DFT results

- Fe3Pt2 in I4/mmm: r2SCAN NN Fe–Fe separation 2.56 angstrom, Fe–Pt nearest-neighbor distance 2.65 angstrom
- Cu2AuGe in Pnma: r2SCAN Cu–Ge nearest-neighbor distance 2.40 angstrom, Au–Ge nearest-neighbor distance 2.63 angstrom
- Li2Cd2TeO6 in C2/m: r2SCAN Te–O nearest-neighbor distance 1.93 angstrom, Li–O nearest-neighbor distance 2.03 angstrom, Cd–O nearest-neighbor distance 2.31 angstrom
- Mg2FeNi5B2 in P4/mbm: r2SCAN Ni–B nearest-neighbor distance 2.03 angstrom, Mg–B nearest-neighbor distance 2.47 angstrom, Fe–Ni nearest-neighbor distance 2.48 angstrom
- RaTiGe3O9 in P-6c2: r2SCAN Ge–O nearest-neighbor distance 1.73 angstrom, Ti–O nearest-neighbor distance 1.95 angstrom, Ra–O nearest-neighbor distance 2.86 angstrom
- Ni5RuPt6 in Immm: r2SCAN Ni–Pt nearest-neighbor distance 2.61 angstrom, Ni–Ru nearest-neighbor distance 2.67 angstrom
- Li4GeTcO6 in C2: r2SCAN Ge–O nearest-neighbor distance 1.91 angstrom, Tc–O nearest-neighbor distance 2.01 angstrom, Li–O nearest-neighbor distance 2.04 angstrom
- Fe2Ti3Sb(PO4)6 in P1: r²SCAN+U P–O nearest-neighbor distance 1.50 angstrom, Ti–O nearest-neighbor distance 1.87 angstrom, Fe–O nearest-neighbor distance 2.10 angstrom, Sb–O nearest-neighbor distance 2.18 angstrom
- MgAl6O10 in Cm: r2SCAN Al–O nearest-neighbor distance 1.74 angstrom, Mg–O nearest-neighbor distance 1.86 angstrom
- LaMgAu4Al2 in R-3m: r2SCAN Au–Al nearest-neighbor distance 2.70 angstrom, Mg–Au nearest-neighbor distance 2.73 angstrom, La–Au nearest-neighbor distance 3.15 angstrom
- MnPd4Ag in C2/m: r2SCAN Mn–Pd nearest-neighbor distance 2.73 angstrom, Pd–Ag nearest-neighbor distance 2.75 angstrom
- Rh5CuAl6 in Immm: r2SCAN Cu–Al nearest-neighbor distance 2.56 angstrom, Rh–Al nearest-neighbor distance 2.57 angstrom
- Rb4NpPu3Te8 in R-3m: r²SCAN+rVV10 Np–Te nearest-neighbor distance 3.16 angstrom, Pu–Te nearest-neighbor distance 3.16 angstrom, Rb–Te nearest-neighbor distance 3.63 angstrom
- Pb3GeBr6Cl2 in C2/m: r²SCAN+rVV10 Ge–Br nearest-neighbor distance 2.81 angstrom, Pb–Cl nearest-neighbor distance 2.88 angstrom
- NpBr2Cl2 in Cmmm: r²SCAN+rVV10 Np–Br nearest-neighbor distance 2.66 angstrom, Np–Cl nearest-neighbor distance 2.70 angstrom
- CaNi5 in Imma: r2SCAN NN Ni–Ni separation 2.40 angstrom, Ca–Ni nearest-neighbor distance 2.82 angstrom
- Y8Ag2In in C2/m: r2SCAN Y–Ag nearest-neighbor distance 2.84 angstrom, Y–In nearest-neighbor distance 3.17 angstrom
- Na2GeSe3 in P21/c: r²SCAN+rVV10 Ge–Se nearest-neighbor distance 2.32 angstrom, Na–Se nearest-neighbor distance 2.91 angstrom
- Fr3PdF7 in P4/mbm: r2SCAN Pd–F nearest-neighbor distance 1.92 angstrom, Fr–F nearest-neighbor distance 3.03 angstrom
- Sc6CuC4 in Cmcm: r2SCAN Sc–C nearest-neighbor distance 2.18 angstrom, Sc–Cu nearest-neighbor distance 2.73 angstrom
- Cs4CuAgAs2 in C2/m: r²SCAN+rVV10 Cu–As nearest-neighbor distance 2.32 angstrom, Ag–As nearest-neighbor distance 2.52 angstrom, Cs–Ag nearest-neighbor distance 3.66 angstrom
- Li2MnSiO4 in Pc: r²SCAN+U Si–O nearest-neighbor distance 1.64 angstrom, Li–O nearest-neighbor distance 1.92 angstrom, Mn–O nearest-neighbor distance 2.04 angstrom
- C4H16Cl2CuN4O8 in P-1: r²SCAN+rVV10 N–H nearest-neighbor distance 1.02 angstrom, H–C nearest-neighbor distance 1.09 angstrom, O–Cl nearest-neighbor distance 1.44 angstrom, N–Cu nearest-neighbor distance 2.01 angstrom
- RhNbO4 in P2/c: r2SCAN Nb–O nearest-neighbor distance 1.93 angstrom, Rh–O nearest-neighbor distance 2.01 angstrom
- TiTeSe in C2/m: r²SCAN+rVV10 Ti–Se nearest-neighbor distance 2.53 angstrom, Ti–Te nearest-neighbor distance 2.78 angstrom
- Ba5Pt2AlO11 in Pnma: r2SCAN Al–O nearest-neighbor distance 1.73 angstrom, Pt–O nearest-neighbor distance 1.95 angstrom, Ba–O nearest-neighbor distance 2.52 angstrom
- K2Li2CeSe4 in C2/m: r²SCAN+rVV10 Li–Se nearest-neighbor distance 2.53 angstrom, Ce–Se nearest-neighbor distance 2.85 angstrom, K–Se nearest-neighbor distance 3.37 angstrom
- PtScTaO6 in P42nm: r2SCAN Ta–O nearest-neighbor distance 1.95 angstrom, Pt–O nearest-neighbor distance 2.00 angstrom, Sc–O nearest-neighbor distance 2.06 angstrom
- Zr3SnC in Cmcm: r2SCAN Zr–C nearest-neighbor distance 2.30 angstrom, Zr–Sn nearest-neighbor distance 3.01 angstrom
- Cs2RbGdF6 in Fm-3m: r2SCAN Gd–F nearest-neighbor distance 2.21 angstrom, Rb–F nearest-neighbor distance 2.66 angstrom, Cs–F nearest-neighbor distance 3.45 angstrom
- CaSbTe2 in P4/mmm: r²SCAN+rVV10 Ca–Te nearest-neighbor distance 3.15 angstrom, Sb–Te nearest-neighbor distance 3.15 angstrom
- Li2SrSnO4 in I-42m: r2SCAN Sn–O nearest-neighbor distance 1.97 angstrom, Li–O nearest-neighbor distance 2.03 angstrom, Sr–O nearest-neighbor distance 2.50 angstrom